Calculated properties

compound, symmetry, system, theory, remark, calculated optical band gap [eV], measured
SrCu2O2, "I4_1/amd, no. 141", at the r²SCAN equilibrium geometry, "G0W0 and the Wannier-Mott model, for the lowest exciton, which may be dark or indirect", with the binding by the Wannier–Mott model, 3.15, band gap = 3.3 eV (298 K)